WMoS3Se in P3m1, Bi substituting for Se, 1 in 4 by DFT-PBE (remark: doubtful: it includes the strain energy of another functional's geometry) => substitution energy 2.13 eV
tetragonal Ti2AuCuSi4 in No. 115, substitutional Ta on the Ti site, 1 in 8 by DFT-PBE (remark: doubtful: it includes the strain energy of another functional's geometry) => substitution energy 0.27 eV
tetragonal HfZrTi2N4 in No. 139, substitutional Mo on the Hf site, 1 in 4 by DFT-PBE (remark: doubtful: it includes the strain energy of another functional's geometry) => substitution energy 3.09 eV
trigonal In3GaSe4 in No. 156, substitutional P on the Se site (site 2 of 4), 1 in 16 by MACE-MPA-0+D3(BJ) (machine-learned potential) => substitution energy 1.59 eV
α-CaF2, substitutional O on the F site, 1 in 16 by DFT-PBEsol => substitution energy 4.60 eV
monoclinic VSnS4 in No. 10, substitutional Sb on the Sn site, 1 in 4 by PBE+D3(BJ) (remark: not the ground state) => substitution energy 0.31 eV
HfNbCN in R3m, Ta substituting for Nb, 1 in 7 by DFT-r2SCAN => substitution energy -0.05 eV
orthorhombic CsLi2Cl3 in No. 63, substitutional Cd on the Li site, 1 in 8 by DFT-PBEsol => substitution energy 3.58 eV
tetragonal GeSi5N8 in No. 82, substitutional S on the N site (next to 1 Ge and 2 Si), 1 in 16 by DFT-PBEsol (remark: doubtful) => substitution energy 4.47 eV
hexagonal ThGa2 in No. 191, substitutional Si on the Ga site, under -0.75% of biaxial strain in the (0001) plane, 1 in 16 by PET-MAD-S 1.6 (machine-learned potential) => substitution energy 0.06 eV
monoclinic GeSiN2O in No. 8, substitutional Al on the Si site, 1 in 6 by WC (remark: doubtful: it includes the strain energy of another functional's geometry) => substitution energy 1.64 eV
B1 VC, substitutional Sc on the vanadium site, 1 in 16 by PET-OMat-S (machine-learned potential) => substitution energy 0.18 eV
CuCo2S4 in I41/amd, Bi substituting for Cu, 1 in 4 by DFT-r2SCAN => substitution energy 1.84 eV
SnGeTe2 in R3m, Sb substituting for Ge (site 1 of 2), 1 in 8 by MACE-MPA-0 (machine-learned potential) => substitution energy 0.14 eV
rhombohedral Cr2S3 in No. 148, substitutional As on the S site, 1 in 18 by DFT-r2SCAN => substitution energy 2.02 eV
monoclinic PtNiAl3 in No. 8, substitutional Si on the Al site (next to 6 Al, 2 Ni and 3 Pt), under -0.5% of biaxial strain in the (11-20) plane, 1 in 18 by PET-OMat-S (machine-learned potential) => substitution energy 0.52 eV